## gas-phase reaction Al(CH$_3$)(NH$_2$)Cl + NH$_3$ → Al(NH$_2$)$_2$Cl + CH$_4$
ωB97X-D3(BJ) results
activation entropy at 298 K and 1 bar (from separated reactants, singlet path): -145.4 J/(mol K)
zero-point contribution to the activation enthalpy (from separated reactants, singlet path): -4.0 kJ/mol

## gas-phase ligand exchange TaH3Cp2 + Al(CH3)3 → TaH2(CH3)Cp2 + AlH(CH3)2
ωB97X-D3(BJ) results
activation entropy at 298 K and 1 bar (from separated reactants, singlet path): -195.3 J/(mol K)
zero-point contribution to the activation enthalpy (from separated reactants, singlet path): 9.0 kJ/mol

## gas-phase ligand-exchange reaction GeCl$_4$ + GeH$_4$ → GeHCl$_3$ + GeH$_3$Cl
ωB97X-D3(BJ) results
activation entropy at 298 K and 1 bar (from separated reactants, singlet path): -126.2 J/(mol K)
zero-point contribution to the activation enthalpy (from separated reactants, singlet path): 4.4 kJ/mol

## the gas-phase protolysis SiCl3OH + H2O → SiCl2(OH)2 + HCl
ωB97X-D3(BJ) results
activation entropy at 298 K and 1 bar (from separated reactants, singlet path): -164.3 J/(mol K)
zero-point contribution to the activation enthalpy (from separated reactants, singlet path): 7.4 kJ/mol

## gas-phase reaction TaF$_3$I$_2$ + HI → TaF$_2$I$_3$ + HF
ωB97X-D3(BJ) results
activation entropy at 298 K and 1 bar (from separated reactants, singlet path): -155.8 J/(mol K)
zero-point contribution to the activation enthalpy (from separated reactants, singlet path): -0.4 kJ/mol

## the gas-phase reaction Al(CH3CH(CH3)O)(CH3)2 + SiCl(OSiH3)3 → Al(CH3CH(CH3)O)(CH3)Cl + Si(CH3)(OSiH3)3, second reactant: a molecular model of a chloride; surface modeled: silica
ωB97X-D3(BJ) results
remark: another of the model's groups binds in the highest saddle, which may lie too low
activation entropy at 298 K and 1 bar (from separated reactants, singlet path): -267.4 J/(mol K)
zero-point contribution to the activation enthalpy (from separated reactants, singlet path): 12.2 kJ/mol

## the gas-phase ligand exchange SiBr3CH3 + Al(CH3)3 → SiBr2(CH3)2 + Al(CH3)2Br
ωB97X-D3(BJ) results
activation entropy at 298 K and 1 bar (from separated reactants, singlet path): -195.7 J/(mol K)
zero-point contribution to the activation enthalpy (from separated reactants, singlet path): 9.6 kJ/mol

## gas-phase ligand-exchange reaction GaH$_2$(CH$_3$) + AlH$_3$ → GaH$_3$ + AlH$_2$(CH$_3$)
ωB97X-D3(BJ) results
activation entropy at 298 K and 1 bar (from separated reactants, singlet path): -153.9 J/(mol K)
zero-point contribution to the activation enthalpy (from separated reactants, singlet path): 13.8 kJ/mol

## gas-phase protolysis Ni(acac)2 + HI → Ni(acac)I + Hacac, Hacac: acetylacetone (enol), acac: acetylacetonate
ωB97X-D3(BJ) (ωB97X-V for some structures) results
remark: a ground state's spin is unsure
activation entropy at 298 K and 1 bar (from separated reactants, triplet path): -137.8 J/(mol K)
zero-point contribution to the activation enthalpy (from separated reactants, triplet path): -0.9 kJ/mol

## the gas-phase oxidative addition Mo(CH2CHCHCH2)2 + NH3 → MoH(CH2CHCHCH2)2(NH2)
ωB97X-D3(BJ) results
activation entropy at 298 K and 1 bar (from separated reactants, singlet path): -181.1 J/(mol K)
zero-point contribution to the activation enthalpy (from separated reactants, singlet path): 7.3 kJ/mol

## gas-phase oxidative-addition pathway from Ru(C$_6$H$_6$) + HF to RuH(C$_6$H$_6$)F
ωB97X-D3(BJ) (ωB97X-V for some structures) results
activation entropy at 298 K and 1 bar (from separated reactants, triplet path): -95.1 J/(mol K)
zero-point contribution to the activation enthalpy (from separated reactants, triplet path): -5.7 kJ/mol

## gas-phase reaction Sn(CH$_3$O)$_2$(CH$_3$)$_2$ + CH$_3$OH → Sn(CH$_3$O)$_3$(CH$_3$) + CH$_4$
ωB97X-D3(BJ) results
activation entropy at 298 K and 1 bar (from separated reactants, singlet path): -179.7 J/(mol K)
zero-point contribution to the activation enthalpy (from separated reactants, singlet path): -5.6 kJ/mol

## the gas-phase abstraction Hf(CH3O)4 + NH2 → Hf(CH3O)3(HCHO) + NH3
ωB97X-D3(BJ) results
activation entropy at 298 K and 1 bar (from separated reactants, doublet path): -162.3 J/(mol K)
zero-point contribution to the activation enthalpy (from separated reactants, doublet path): 4.8 kJ/mol

## gas-phase oxidative addition Rh(hfac)(CO)$_2$ + CH$_4$ -> RhH(hfac)(CH$_3$)(CO)$_2$ (hfac = hexafluoroacetylacetonate), hfac: hexafluoroacetylacetonate
ωB97X-D3(BJ) results
activation entropy at 298 K and 1 bar (from separated reactants, singlet path): -118.6 J/(mol K)
zero-point contribution to the activation enthalpy (from separated reactants, singlet path): -4.5 kJ/mol

## gas-phase ligand exchange AlH(CH3CH(CH3)O)(CH3) + SiH4 → AlH2(CH3CH(CH3)O) + SiH3CH3
ωB97X-D3(BJ) results
activation entropy at 298 K and 1 bar (from separated reactants, singlet path): -167.1 J/(mol K)
zero-point contribution to the activation enthalpy (from separated reactants, singlet path): 12.9 kJ/mol

## gas-phase protolysis Ni(CH2CHCH2)Cp + HN(CH3)2 → Ni(N(CH3)2)Cp + CH3CHCH2
ωB97X-D3(BJ) results
activation entropy at 298 K and 1 bar (from separated reactants, singlet path): -177.3 J/(mol K)
zero-point contribution to the activation enthalpy (from separated reactants, singlet path): -9.1 kJ/mol

## gas-phase abstraction Cu(P(CH3)3)(acac) + O → Cu(CH3C(O)CHC(CH2)O)(P(CH3)3) + OH, acac: acetylacetonate
ωB97X-D3(BJ) results
activation entropy at 298 K and 1 bar (from separated reactants, triplet path): -153.4 J/(mol K)
zero-point contribution to the activation enthalpy (from separated reactants, triplet path): -11.0 kJ/mol

## gas-phase oxidative addition NbHCp2 + NH3 → NbH2(NH2)Cp2
ωB97X-D3(BJ) results
activation entropy at 298 K and 1 bar (from separated reactants, singlet path): -163.3 J/(mol K)
zero-point contribution to the activation enthalpy (from separated reactants, singlet path): 0.3 kJ/mol

## gas-phase reaction ZrCl$_4$ + CH$_3$CH$_2$OH → Zr(CH$_3$CH$_2$O)Cl$_3$ + HCl
ωB97X-D3(BJ) results
activation entropy at 298 K and 1 bar (from separated reactants, singlet path): -154.5 J/(mol K)
zero-point contribution to the activation enthalpy (from separated reactants, singlet path): -9.5 kJ/mol

## gas-phase reaction WO(CH$_3$O)$_3$Cl + CH$_3$OH → WO(CH$_3$O)$_4$ + HCl
ωB97X-D3(BJ) results
activation entropy at 298 K and 1 bar (from separated reactants, singlet path): -178.3 J/(mol K)
zero-point contribution to the activation enthalpy (from separated reactants, singlet path): -6.2 kJ/mol

## reaction CuI(g) + Si$_2$Cl$_6$(g) → Cu(SiCl$_3$)(g) + SiCl$_3$I(g)
ωB97X-D3(BJ) results
activation entropy at 298 K and 1 bar (from separated reactants, singlet path): -166.2 J/(mol K)
zero-point contribution to the activation enthalpy (from separated reactants, singlet path): 1.4 kJ/mol

## gas-phase ligand-exchange reaction InCl$_3$ + SiH$_2$I$_2$ → InCl$_2$I + SiH$_2$ClI
ωB97X-D3(BJ) results
activation entropy at 298 K and 1 bar (from separated reactants, singlet path): -170.3 J/(mol K)
zero-point contribution to the activation enthalpy (from separated reactants, singlet path): 2.8 kJ/mol

## gas-phase ligand-exchange reaction BBr$_3$ + SiCl$_4$ → BBr$_2$Cl + SiBrCl$_3$
ωB97X-D3(BJ) results
activation entropy at 298 K and 1 bar (from separated reactants, singlet path): -169.3 J/(mol K)
zero-point contribution to the activation enthalpy (from separated reactants, singlet path): 1.3 kJ/mol

## the gas-phase ligand exchange In(CH3)3 + SiF4 → In(CH3)2F + SiF3CH3
ωB97X-D3(BJ) results
activation entropy at 298 K and 1 bar (from separated reactants, singlet path): -175.1 J/(mol K)
zero-point contribution to the activation enthalpy (from separated reactants, singlet path): 6.5 kJ/mol

## CrO$_2$Cl$_2$ + CH$_3$ → CrO$_2$Cl + CH$_3$Cl (abstraction, gas phase)
ωB97X-D3(BJ) results
activation entropy at 298 K and 1 bar (from separated reactants, doublet path): -110.8 J/(mol K)
zero-point contribution to the activation enthalpy (from separated reactants, doublet path): 5.6 kJ/mol

## gas-phase reaction HfF$_4$ + PH$_3$ → Hf(PH$_2$)F$_3$ + HF
ωB97X-D3(BJ) results
activation entropy at 298 K and 1 bar (from separated reactants, singlet path): -135.9 J/(mol K)
zero-point contribution to the activation enthalpy (from separated reactants, singlet path): -0.4 kJ/mol

## gas-phase reaction BCl$_2$I + HI → BClI$_2$ + HCl
ωB97X-D3(BJ) results
activation entropy at 298 K and 1 bar (from separated reactants, singlet path): -138.5 J/(mol K)
zero-point contribution to the activation enthalpy (from separated reactants, singlet path): -3.6 kJ/mol

## vapour-phase abstraction Al(CH$_3$CH(CH$_3$)O)(CH$_3$)$_2$ + CF$_3$ → Al(CH$_3$C(CH$_3$)O)(CH$_3$)$_2$ + CHF$_3$
ωB97X-D3(BJ) results
activation entropy at 298 K and 1 bar (from separated reactants, doublet path): -182.6 J/(mol K)
zero-point contribution to the activation enthalpy (from separated reactants, doublet path): -8.6 kJ/mol

## gas-phase protolysis Mo(CH2CHCH2)Cp(CO)2 + CH3CH(CH3)OH → Mo(CH3CH(CH3)O)Cp(CO)2 + CH3CHCH2
ωB97X-D3(BJ) results
activation entropy at 298 K and 1 bar (from separated reactants, singlet path): -184.2 J/(mol K)
zero-point contribution to the activation enthalpy (from separated reactants, singlet path): -10.6 kJ/mol

## gas-phase reaction RuO(NH$_2$)F$_3$ + NH$_3$ → RuO(NH$_2$)$_2$F$_2$ + HF
ωB97X-D3(BJ) results
activation entropy at 298 K and 1 bar (from separated reactants, singlet path): -166.7 J/(mol K)
zero-point contribution to the activation enthalpy (from separated reactants, singlet path): 0.7 kJ/mol

## protonolysis channel of the gas-phase IrCl₃ + (CH₃)₃CNH₂ reaction leading to Ir((CH₃)₃CNH)Cl₂ + HCl
ωB97X-D3(BJ) results
activation entropy at 298 K and 1 bar (from separated reactants, triplet path): -176.9 J/(mol K)
zero-point contribution to the activation enthalpy (from separated reactants, triplet path): -9.6 kJ/mol

## gas-phase reaction MoCp2 + cyclo[NHSiH2NHSiH2] → MoH(cyclo[NSiH2NHSiH2])Cp2, second reactant: a molecular model of a silazane ring of two Si; surface modeled: silicon nitride
ωB97X-D3(BJ) results
remark: a structure keeps a stray imaginary mode
activation entropy at 298 K and 1 bar (from separated reactants, triplet path): -159.7 J/(mol K)
zero-point contribution to the activation enthalpy (from separated reactants, triplet path): -5.1 kJ/mol